Calculated properties

When aqueous W-O scission with HF2⁻ as the etching species (WO2(OH)-OWO2OH cluster for WO3) (4 further explicit waters, etchant at 1 mol/L, a path on which the metal first binds the new group) is calculated with ωB97M-V/SMD//B3LYP-D4 (remark: this method missed its lab check; the change with temperature is unreliable; the metal has fewer neighbors than in many solids, so may react far more easily than its film; the metal may hold too few waters; ωB97M-V's barriers on metals are below measured ones; forms with a further bridge, which can be much lower, were left out), the effective activation Gibbs energy at 80 °C (maximum rise above the lowest preceding minimum, reactants included) is 57.8 kJ/mol and the lg(k/s⁻¹) per bond from Eyring theory at 80 °C and c(etchant) = 1 mol/L is 4.3. We ran r²SCAN+rVV10 on an unsupported w-AlN(0001) film (P6_3mc, 6 cation layers) (2×2 cell, with 1 × (OH⁻ added on the positive face and H⁺ added on the negative face) per 33 Å² cell) (remark: not checked against measurements; it may have no barrier to the lower form; only metastable) and found that its (d_1,2 − d_bulk)/d_bulk for cation planes numbered from the +P face is -1.4 %, its (d_2,3 − d_bulk)/d_bulk for cation planes numbered from the +P face is 4.4 %, its (d_3,4 − d_bulk)/d_bulk for cation planes numbered from the +P face is -6.5 %, its (d_4,5 − d_bulk)/d_bulk for cation planes numbered from the +P face is -4.2 % and its (d_5,6 − d_bulk)/d_bulk for cation planes numbered from the +P face is -8.0 %. When the band of the bend of OH bonded to Ga and Hf (the higher in wavenumber of 2 such; one mode per cell) at the reacting site after the step O-H* + HfCl4 → O-HfCl3* + HCl on amorphous InGaZnO4 surface with 6.9 OH groups per nm² (1.2 nm² cell) is calculated with PBEsol (remark: such values missed their lab check in r2SCAN+rVV10; one small patch, and a learned potential made the glass; the product may have lower forms), the wave number (harmonic) is 844 cm-1. When a surface Mo atom (bonded to H and 10 Mo, and to C and Ru of the adsorbate; 0.1 Å above the adsorbate-free surface's top heavy atom) beside intact adsorbed (benzene)(1,3-cyclohexadiene)ruthenium on bare Mo(110) (coverage 0.89 per nm²) is calculated with r²SCAN+rVV10 (remark: partly dissociated, with a bond stretched by over 18%), the bonded Mo–H distance is 2.09 Å, the shortest Mo-Mo bond distance is 2.70 Å, the longest Mo-Mo bond distance is 3.17 Å, the d(Mo–C_ads) is 2.46 Å and the d(Mo–Ru_ads) is 3.00 Å. We ran harmonic transition-state theory on rev-vdW-DF2 on the Rh(CH2CHCH2)(CO)2* → Rh(CH2CCH2)(CO)2* + H* step on a RhSi(011) surface (MnP type, b < a < c) terminated by Si and precovered with 12.6 Si atoms per nm² (1.58 nm² cell) (remark: this method missed its lab check on clean surfaces' barriers; an adsorbed state may be short-lived; the barrier may be too high, as the path starts above the reactants' lowest state; the search may have missed a lower arrangement of the layer; may be too fast, as any rise to the separated fragments isn't counted) and found that its log10(k_1/s⁻¹), forward step, T = 200 °C is -6.2, its log10(k_1/s⁻¹), forward step, T = 300 °C is -2.7 and its log10(k_1/s⁻¹), forward step, T = 400 °C is -0.3. We ran r2SCAN on a V_O–S pair near the amorphous Al2O3/β-Ga2O3(-201) heterointerface (1.1 Å into the amorphous Al2O3 from interface 1) (remark: one site in one model; the glass itself may hold the carrier; the passivant doesn't stay bonded at the defect; includes a wider rearrangement of the stack; the same calculation in HSE06 missed its lab check) and found that its Fermi-level position of the +4/+2 charge-state crossover above the β-Ga2O3 VBM is 0.89 eV. We ran PBE0-D3(BJ)//ωB97X-D3(BJ) on the gas-phase dipolar dissociation e⁻ + NbF5(py) → NbF4(py)⁺ + F⁻ + e⁻ (py: pyridine) (remark: not checked against measurements) and found that its 0 K thermochemical limit for the reaction is 8.76 eV. When the 11 O atoms (those within 4 Å of the defect) at interstitial H (charge -1; as H on metal; nearest metals Ga at 1.6 Å, In at 2.0 Å, Zn at 3.0 Å, Ga at 3.1 Å and In at 3.5 Å) in amorphous InGaZnO_x (In/Ga/Zn molar ratio 2/3/1) is calculated with r2SCAN (remark: not checked against measurements; a learned potential made the glass; usually not the lowest form at this charge; includes a lasting rearrangement of the glass; without the cell's charged background, about 0.2 eV higher per unit of positive charge), the mean O 1s binding energy shift in the initial-state approximation, relative to the same atoms without the defect is -0.02 eV.